{"formula": "NiPdCoFe3 (010) surface", "sg": "Amm2", "case": "7.3 Å slab", "xc": "LDA", "density of states within about 0.2 eV of the Fermi level [states/eV per atom]": 1.065, "spin polarisation near the Fermi level [%]": -70.84, "largest spin moment on one atom [μB]": 2.959}
{"formula": "CaSrN (110) surface", "sg": "P2/m", "case": "9.5 Å slab", "xc": "PBEsol", "density of states within about 0.2 eV of the Fermi level [states/eV per atom]": 0.428}
{"formula": "CoRuTaTi (110) surface", "sg": "P4mm", "case": "8.6 Å slab", "xc": "PBEsol", "density of states within about 0.2 eV of the Fermi level [states/eV per atom]": 0.840, "spin polarisation near the Fermi level [%]": 19.05, "largest spin moment on one atom [μB]": 0.989}
{"formula": "CoNiGeSi", "sg": "Pmc21", "case": "(010) surface, 17.5 Å film", "xc": "revPBE", "density of states within about 0.2 eV of the Fermi level [states/eV per atom]": 0.361}
{"formula": "PdPtFe2 (110) surface", "sg": "Pmmm", "case": "4.3 Å slab", "xc": "PBEsol", "density of states within about 0.2 eV of the Fermi level [states/eV per atom]": 0.938, "largest spin moment on one atom [μB]": 3.015}
{"formula": "AlCuCo", "sg": "I4mm", "xc": "r2SCAN", "density of states within about 0.2 eV of the Fermi level [states/eV per atom]": 0.434, "mean Fermi velocity [10⁵ m/s]": 4.313}
{"formula": "CrMoCN", "sg": "P3m1", "case": "(11-20) surface, 8.4 Å film", "xc": "vdW-DF-cx", "remark": "doubtful", "density of states within about 0.2 eV of the Fermi level [states/eV per atom]": 0.525}
{"formula": "Co2NiSi6", "sg": "Immm", "case": "(100) surface, 7.6 Å film", "xc": "PBE", "density of states within about 0.2 eV of the Fermi level [states/eV per atom]": 0.542}
{"formula": "Co2Sb (100) surface", "sg": "P4/nmm", "case": "7.4 Å slab", "xc": "LDA", "density of states within about 0.2 eV of the Fermi level [states/eV per atom]": 1.413, "spin polarisation near the Fermi level [%]": -46.10, "largest spin moment on one atom [μB]": 1.513}
{"formula": "ordered Hf0.5Ti0.5Si2 (001) surface", "sg": "C2/m", "case": "21.7 Å slab", "xc": "rev-vdW-DF2", "density of states within about 0.2 eV of the Fermi level [states/eV per atom]": 0.220}
{"formula": "WSiC2 (11-20) surface", "sg": "R3m", "case": "9.3 Å slab", "xc": "PBE", "density of states within about 0.2 eV of the Fermi level [states/eV per atom]": 0.402}
{"formula": "Sn2Zn2Ba", "case": "thin film exposing the (100) face, thickness ≈ 7 Å", "xc": "PBEsol", "density of states within about 0.2 eV of the Fermi level [states/eV per atom]": 0.411}
{"formula": "TiGeSi", "case": "thin film exposing the (010) face, around 8 Å in thickness, indices relative to the ordered structure's axes", "xc": "PW91", "density of states within about 0.2 eV of the Fermi level [states/eV per atom]": 0.578}
{"formula": "RuVSi", "sg": "F-43m", "xc": "PBEsol", "density of states within about 0.2 eV of the Fermi level [states/eV per atom]": 1.484, "mean Fermi velocity [10⁵ m/s]": 2.314}
{"formula": "Cu2AgNi (10-10) surface", "sg": "P-3m1", "case": "6.9 Å slab", "xc": "PBE", "density of states within about 0.2 eV of the Fermi level [states/eV per atom]": 0.724}
{"formula": "AlAs", "case": "thin film exposing the (001) face, about 8 Å thick, with boron in place of the outermost aluminum", "xc": "PW91", "density of states within about 0.2 eV of the Fermi level [states/eV per atom]": 0.539}
{"formula": "Pt3Pd2", "sg": "C2/m", "case": "(100) surface, 12.0 Å film", "xc": "vdW-DF-C09", "density of states within about 0.2 eV of the Fermi level [states/eV per atom]": 1.770}
{"formula": "LuScSbBi (11-20) surface", "sg": "R3m", "case": "8.6 Å slab", "xc": "WC", "density of states within about 0.2 eV of the Fermi level [states/eV per atom]": 0.326}
{"formula": "hexagonal close-packed Pd (10-10) surface", "case": "14.1 Å slab", "xc": "PBE", "density of states within about 0.2 eV of the Fermi level [states/eV per atom]": 2.216}
{"formula": "pyrite-type PdSe2 (001) surface", "case": "12.5 Å slab", "xc": "PBE", "density of states within about 0.2 eV of the Fermi level [states/eV per atom]": 0.453}
{"formula": "PtVSi", "sg": "F-43m", "xc": "SCAN", "density of states within about 0.2 eV of the Fermi level [states/eV per atom]": 0.544, "mean Fermi velocity [10⁵ m/s]": 2.278, "spin polarisation near the Fermi level [%]": 100, "largest spin moment on one atom [μB]": 1.028}
{"formula": "GaIn2AsSb2 (010) surface", "sg": "Imm2", "case": "5.7 Å slab", "xc": "PBEsol", "remark": "doubtful", "density of states within about 0.2 eV of the Fermi level [states/eV per atom]": 0.429}
{"formula": "TiNbO4", "sg": "I-4m2", "case": "(100) surface, 3.9 Å film", "xc": "PBEsol", "density of states within about 0.2 eV of the Fermi level [states/eV per atom]": 0.425}
{"formula": "SbGaSe2Te", "sg": "Cm", "xc": "PBE+D3(BJ)", "density of states within about 0.2 eV of the Fermi level [states/eV per atom]": 0.180}
{"formula": "Ni2InSb", "sg": "Pmn21", "case": "(100) surface, 5.8 Å film", "xc": "LDA", "density of states within about 0.2 eV of the Fermi level [states/eV per atom]": 0.657}
{"formula": "HfZrSi2", "sg": "Pmc21", "case": "(010) surface, 10.6 Å film", "xc": "PBE", "density of states within about 0.2 eV of the Fermi level [states/eV per atom]": 0.667}
{"formula": "Ca2N (11-20) surface", "sg": "R-3m", "case": "5.3 Å slab", "xc": "r²SCAN+rVV10", "density of states within about 0.2 eV of the Fermi level [states/eV per atom]": 0.573}
{"formula": "MoPt2-type Ni2V (001) surface", "case": "15.0 Å slab", "xc": "PBE", "density of states within about 0.2 eV of the Fermi level [states/eV per atom]": 1.141}
{"formula": "hcp Ag (0001) surface", "sg": "P63/mmc", "case": "14.5 Å slab", "xc": "PBE+SOC", "density of states within about 0.2 eV of the Fermi level [states/eV per atom]": 0.298}
{"formula": "ordered ThSi0.5Ge0.5", "sg": "Pmc21", "xc": "r²SCAN+SOC", "density of states within about 0.2 eV of the Fermi level [states/eV per atom]": 0.451}
{"formula": "NiCu2", "sg": "I4/mmm", "case": "(001) surface, 10.6 Å film", "xc": "PBEsol", "remark": "doubtful", "density of states within about 0.2 eV of the Fermi level [states/eV per atom]": 0.706}
{"formula": "RuO2", "sg": "P42/mnm", "xc": "optB88-vdW", "density of states within about 0.2 eV of the Fermi level [states/eV per atom]": 0.589}